With r²SCAN+rVV10, we obtain for the reaction SiH2CH3* + H* → SiH2* + CH4(g) (elimination from an adsorbed fragment; the group's CH3 leaves with the other site's H) at neighbouring atoms of two dimers in one row (Ge-SiH2CH3 and Ge-H) on H/Ge(001)-(2×1), H-covered everywhere but the reaction site (2.56 nm² surface cell) (remark: a state with two lone dangling bonds may have a lower, spin-polarized form; its electronic state is in doubt; other bonds change too; the path's product lies well above the lowest) a ZPE(separated products) − ZPE(initial state) of 0.03 eV. Calculations on the etch step H(g) → H (on the site's neighbour Si), with none of the surface's bonds parted, though Si-Si is stretched to 2.9 Å (the first reaction of H• near the C-Si back bond of (*Si)2(*SiH)CH; C in place of the reacting Si atom) on (2×1) Si(100) with one hydrogen atom chemisorbed on each atom of the surface dimers (1.18 nm² surface cell) with r²SCAN+rVV10 yield a ZPE correction to the reaction energy (separated reactants → product) of 0.19 eV. With r²SCAN+rVV10, we obtain for the etch step (*N)2Si(OH)2 + H2O(g) + H2O(g) → (*N)Si(OH)3 + *NH + H2O(g) (H2O breaking the Si-N back bond, with a second H2O as the proton's relay; once the site has reacted with 1 H2O) on a-Si3N4 with 4.3 NH2/nm² and 4.3 NH/nm² (1.16 nm² slab cell, reaction at the Si with starting bonds of 1.63 and 1.66 Å to O and 1.75 and 1.79 Å to N, of which the 1.75 Å one is cleaved) (remark: its edge-sharing tetrahedra may be unusually reactive; one patch of a glass that a learned potential made; one site of one small amorphous model; the surface is metastable, as it has a lower form) a ΔE_ZPE (separated reactants → separated products) of 0.16 eV.